DFT results

Cu₂Ni₆PdSn₃ (space group #164) (-4.5% biaxial strain in the (0001) plane) was studied in PBE, where its calculated E_gap equals 0.00 eV.

C₃Hf₄N₄Ti₃ (space group #107) was studied in PBE, where its calculated E_gap equals 0.00 eV.

niobium(IV) oxide (space group #141) (-1% biaxial strain in the (001) plane) was studied in r2SCAN, where its calculated E_gap equals 0.00 eV. In the lab, unstrained NbO2 (I41/a) shows a band gap of 0.88 eV.

A sheet of Cl₆CoIr (+2.25% biaxial strain in its plane) was studied in LDA, where its calculated E_gap equals 1.01 eV.

Within r2SCAN, C₇Mo₂W₅ (space group #8) is found to have a calculated E_gap of 0.00 eV.

AlBN2 (space group P-6m2) was studied in PBEsol0, where its calculated E_gap equals 4.22 eV.

BiInSe (space group #156) was studied in PBE, where its calculated E_gap equals 0.00 eV.

ZrNb3 (space group Cmmm) (+1.2% biaxial strain in the (001) plane) was studied in PBEsol, where its calculated E_gap equals 0.00 eV. As measured, unstrained Zr0.25Nb0.75 (alloy) has a band gap of 0 eV (metallic, no gap).